## Ta5Pd in Cmmm, (100) surface, 9.2 Å film
r2SCAN-L results
vacuum work function: 4.51 eV

## TiAl3-type Pd₃In, Ti_Pd (site 2 of 2), 1 in 24
PET-OMat-S (machine-learned potential) results
substitution energy: -0.59 eV